{"compound": "TaW3N4 (11-20) surface", "space_group": "P-6m2", "system": "7.2 Å thick", "method": "DFT-LDA", "computed band gap [eV]": 0.00}
{"compound": "Ti2ZrMoSe8", "space_group": "C2/m", "method": "rVV10", "computed band gap [eV]": 0.00}
{"compound": "RaPtBr6", "space_group": "R-3m", "method": "HSE06 hybrid DFT", "computed band gap [eV]": 2.05}
{"compound": "MgInBi", "space_group": "Pnma", "method": "HSE06 hybrid DFT", "computed band gap [eV]": 0.00}
{"compound": "Ag2Zn8Ga (100) surface", "space_group": "C2/m", "system": "20.1 Å thick", "method": "HSE12", "computed band gap [eV]": 0.00}
{"compound": "CaYSe2F (100) surface", "space_group": "P4/nmm", "system": "7.9 Å thick", "method": "r2SCAN meta-GGA", "computed band gap [eV]": 1.40}
{"compound": "Mo3S2SeTe3", "space_group": "Cm", "method": "HSE06 hybrid DFT", "computed band gap [eV]": 1.17}
{"compound": "Sc4Ni6SiGe", "space_group": "P-3m1", "method": "TM", "computed band gap [eV]": 0.00}
{"compound": "Nb2Pt (101) surface", "space_group": "I4/mcm", "system": "8.0 Å thick", "method": "r2SCAN meta-GGA", "computed band gap [eV]": 0.00, "measured": "bulk Nb2Pt (P42/mnm): band gap 0 eV (a metal, no gap)"}
{"compound": "CdHg4SeTe4 (100) surface", "space_group": "Imm2", "system": "9.1 Å thick", "method": "HISS", "computed band gap [eV]": 1.48}
{"compound": "ZrNb2Mo", "space_group": "P4/mmm", "method": "DFT (PBEsol)", "computed band gap [eV]": 0.00}
{"compound": "MgAg3ZnGa (100) surface", "space_group": "P21/m", "system": "14.8 Å thick", "method": "r2SCAN meta-GGA", "computed band gap [eV]": 0.00}
{"compound": "Pt7Sn3 (100) surface", "space_group": "C2/m", "system": "15.2 Å thick", "method": "rMS-RPBEl", "computed band gap [eV]": 0.00}
{"compound": "LaOBr", "system": "(101) film, thickness ≈ 14 Å, Y substituted for the outermost La", "method": "DFT (PBEsol)", "computed band gap [eV]": 3.42}
{"compound": "AuAsTe4", "space_group": "C2/m", "method": "HSE12s", "computed band gap [eV]": 0.00}
{"compound": "TiCo2Al3 (110) surface", "space_group": "P4/mmm", "system": "4.0 Å thick", "method": "DFT (PBEsol)", "remark": "doubtful", "computed band gap [eV]": 0.00}
{"compound": "LuOF", "space_group": "R-3m", "method": "HSE06 hybrid DFT", "computed band gap [eV]": 6.87}
{"compound": "YNi2Ga", "system": "(11-20) film, ~12 Å thick, indexed on the ordered crystal's axes, outermost Ga replaced by Sn", "method": "MVS", "computed band gap [eV]": 0.00}
{"compound": "Nb4AlSiC2", "space_group": "P-6m2", "system": "(11-20) surface, 7.8 Å film", "method": "DFT (PBEsol)", "computed band gap [eV]": 0.00}
{"compound": "Zr2ZnIn (110) surface", "space_group": "Pmmm", "system": "5.0 Å thick", "method": "vdW-DF2", "computed band gap [eV]": 0.00}
{"compound": "Mg2C3 (010) surface", "space_group": "C2/m", "system": "9.3 Å thick", "method": "HSE03", "computed band gap [eV]": 2.29}
{"compound": "Mg2YPd4Al (11-20) surface", "space_group": "R-3m", "system": "11.3 Å thick", "method": "HSE06 hybrid DFT", "computed band gap [eV]": 0.00}
{"compound": "Hf2RuSi2 (010) surface", "space_group": "C2/m", "system": "8.0 Å thick", "method": "optB88-vdW", "computed band gap [eV]": 0.00}
{"compound": "K2OsO2Cl4 (101) surface", "space_group": "I4/mmm", "system": "10.8 Å thick", "method": "DFT (PBEsol)", "remark": "doubtful: the cells may differ in a second way, such as a distortion that only some of them made, so their differences needn't come from the stated change", "computed band gap [eV]": 1.55}